DFT results

Q: What does DFT (PBEsol) give for Rb2NaLaF6 (I4/m) (remark: doubtful)?
A: The harmonic mean of the directional hole effective masses is 7.496 mₑ.

Q: What does DFT (PBEsol) give for CsKO₈Br₂ (R3̄m) (remark: doubtful)?
A: The harmonic mean of the directional hole effective masses is 5.804 mₑ.

In experiments on SiC (6H, P63mc), the hole mass is 1 m_e (single overall value).
Task: estimate the TASK result for SiC (R3m).
Answer: harmonic mean of the directional hole effective masses 0.667 mₑ

Q: What does rev-vdW-DF2 give for a 2D slab of Ge₂O₃ (R3̄) (1 ML)?
A: The harmonic mean of the directional hole effective masses is 1.206 mₑ.

Task: estimate the r2SCAN+D3(BJ) result for AuGaS₂ (gold gallium sulfide) (R3̄m).
Answer: harmonic mean of the directional hole effective masses 0.541 mₑ

Q: What does r2SCAN meta-GGA give for Mg2SnGeN4 (Pc)?
A: The harmonic mean of the directional hole effective masses is 0.563 mₑ and the energy of mixing ΔE_mix (reference states: MgGeN₂ and MgSnN₂, both in space group Pna21) is 6.115 meV per atom.

Q: What does HSE06 hybrid DFT give for Ra₂Mg₂SbPH₂ (Pm) (remark: doubtful)?
A: The harmonic mean of the directional hole effective masses is 0.572 mₑ.

Task: estimate the r2SCAN meta-GGA result for Mg₂Ge₂Sb₃As (C2).
Answer: harmonic mean of the directional hole effective masses 0.132 mₑ and energy of mixing ΔE_mix (reference states: MgGeAs₂ and MgGeSb₂, both in space group I4̄2d) 9.811 meV per atom